Calculated properties

Calculations on H2 adsorbed on Al/Cu-terminated η2-CuAl(001) (axes b < c < a) with rev-vdW-DF2 (remark: this method missed its lab check on binding energies) yield a harmonic-oscillator adsorption free energy at 10 Pa, 200 °C of 0.68 eV, a harmonic-oscillator adsorption free energy at 10 Pa, 300 °C of 0.83 eV and a harmonic-oscillator adsorption free energy at 10 Pa, 400 °C of 0.96 eV.
Calculations on CH3CH(CH3)NCHCH3 adsorbed on Al/Cu-terminated θ-CuAl2(101) with optB88-vdW//rev-vdW-DF2 (remark: the same calculation in rev-vdW-DF2 missed its lab check on binding energies) yield a harmonic-oscillator adsorption free energy at 10 Pa, 200 °C of 0.03 eV, a harmonic-oscillator adsorption free energy at 10 Pa, 300 °C of 0.32 eV and a harmonic-oscillator adsorption free energy at 10 Pa, 400 °C of 0.61 eV.
With rev-vdW-DF2, we obtain for AlH3(N(CH3)3)* on mixed Al/Ru-terminated RuAl(110) (remark: this method missed its lab check on binding energies) a harmonic-oscillator adsorption free energy at 10 Pa, 200 °C of -2.42 eV, a harmonic-oscillator adsorption free energy at 10 Pa, 300 °C of -2.16 eV and a harmonic-oscillator adsorption free energy at 10 Pa, 400 °C of -1.90 eV.
Calculations on cyclo[C(CH3)CH2CH2CH2CH] ring on Al-terminated D0₂₃-structured ZrAl3(110) with r2SCAN+rVV10//rev-vdW-DF2 (remark: the same calculation in rev-vdW-DF2 missed its lab check on binding energies) yield a harmonic-oscillator adsorption free energy at 10 Pa, 200 °C of 0.50 eV, a harmonic-oscillator adsorption free energy at 10 Pa, 300 °C of 0.78 eV and a harmonic-oscillator adsorption free energy at 10 Pa, 400 °C of 1.05 eV.
Calculations on AlH2(EtCp) adsorbed on Al-terminated NiAl(100) with RPBE//rev-vdW-DF2 (remark: the same calculation in rev-vdW-DF2 missed its lab check on binding energies; an adsorbate's ring lies on the surface, and has nearly left its metal) yield a harmonic-oscillator adsorption free energy at 10 Pa, 200 °C of -0.27 eV, a harmonic-oscillator adsorption free energy at 10 Pa, 300 °C of 0.07 eV and a harmonic-oscillator adsorption free energy at 10 Pa, 400 °C of 0.41 eV.